{"formula": "TaIrGa", "sg": "P-6m2", "xc": "r2SCAN", "Drude plasma energy ħΩ_p [eV]": 5.98, "root-mean-square Fermi velocity [×10⁵ m/s]": 7.72, "product of electrical resistivity ρ and carrier mean free path λ [×10⁻¹⁶ Ω m²]": 10.7, "smallest intraband plasma frequency [eV]": 4.97, "largest principal value of ω_p [eV]": 7.61, "product of resistivity and electron mean free path along the most favourable axis [×10⁻¹⁶ Ω m²]": 6.33}
{"formula": "CdI2", "sg": "R-3m", "xc": "r2SCAN+rVV10", "average Bader volume per Cd atom [Å3]": 18.6, "average Bader volume per I atom [Å3]": 44.4}
{"formula": "CaSiN2", "sg": "I-42d", "xc": "r2SCAN", "linear pressure coefficient of E_g [meV/GPa]": 18.1, "calculated hydrostatic deformation potential of the gap (dE_g/dlnV) [eV]": -2.49, "inverse volume compressibility [GPa]": 138}
{"formula": "KSr2GaO4", "sg": "Cmcm", "xc": "r2SCAN shifted to the HSE06 gap", "static index of refraction (electronic only)": 1.75, "ε_∞": 3.07, "n(589 nm)": 1.78, "Δn(λ → ∞)": 0.022, "refractive-index anisotropy at 589 nm": 0.025, "Abbe's number": 34}
{"formula": "Y2NS", "sg": "R-3m", "xc": "r2SCAN", "density of electronic states at ε_F [per eV per atom]": 0.31}
{"formula": "WPd2Cu", "sg": "P4/mmm", "xc": "r2SCAN", "formation energy per atom [eV/atom]": -0.03}
{"formula": "TiNiAl2", "sg": "P4/mmm", "xc": "r2SCAN", "average Bader volume per Ti atom [Å3]": 12.9, "average Bader volume per Ni atom [Å3]": 19.1, "average Bader volume per Al atom [Å3]": 11.7}
{"formula": "CaPd2O4", "sg": "I41/a", "xc": "r2SCAN", "G-modulus [GPa]": 34.9, "modulus of elasticity in tension [GPa]": 94.4, "Poisson's ratio σ": 0.35, "ρ [g/cm3]": 6.19, "inverse volume compressibility [GPa]": 104, "universal elastic anisotropy (A_U)": 7.0}